Ge3 Si1 (P4̄m2, #115)
functional: LAK
average volume per atom: 23 Å³ per atom